formula & case & functional & remark & result \\
\hline
single He atom on a pristine freestanding 1H-WSe$_{2}$ monolayer & - & transition-state theory on RPBE-D3(0) on r2SCAN+rVV10 geometries & not checked against measurements; the top may be in a higher spin state; rough, by a factor of ten or more; no tunnelling & log10(k/s⁻¹) for crossing the permeation barrier, per pore, from the gas at 1 bar and 25 °C -80.5; log10(k/s⁻¹) for crossing the permeation barrier, per pore, from the gas at 1 bar and 400 °C -32.0 \\
the gas-phase reaction MoOF4 + SiF(OSiH3)3 → Mo(OSi(OSiH3)3)F5 & second reactant: a molecular model of a fluoride; surface modeled: silica & transition-state theory with Eckart tunneling on PW6B95-D3(BJ)//ωB97X-D3(BJ) (ωB97X-V for some structures) & not checked against measurements & log10 k at 100 °C (high-pressure limit, k in cm³ molecule⁻¹ s⁻¹) -32.2; log10 k at 200 °C (high-pressure limit, k in cm³ molecule⁻¹ s⁻¹) -28.8; log10 k at 300 °C (high-pressure limit, k in cm³ molecule⁻¹ s⁻¹) -26.5; log10 k at 400 °C (high-pressure limit, k in cm³ molecule⁻¹ s⁻¹) -24.9 \\
diamond-structure Ge (Fd-3m) in which P replaces 1.85% of the atoms (N_P = 8.1×10²⁰ cm⁻³) & periodic dopants in charge state q = 0, undoped lattice parameters from r2SCAN, w/o SOC, CB edge taken as E$_{c}$(L) & TASK on r2SCAN geometries & not checked against measurements & number of conduction electrons per impurity atom 1 \\
oxidation by aqueous H$_{2}$SO$_{5}$ of the Si–Si bond in silicon modeled as a Si(SiH$_{3}$)F$_{2}$–SiH$_{3}$ cluster & microsolvated by 3 additional waters, 1 M etchant with its components preassociated, oxidation via a stepwise route & LC-ωPBE-D3(BJ)/SMD//B3LYP-D4 & this method missed its lab check & largest free energy barrier at 25 °C measured from the reactants or any preceding minimum 89.6 kJ mol⁻¹; log10 k (Eyring, per bond, k in s⁻¹, 25 °C, 1 M preassociated etchant) -2.9 \\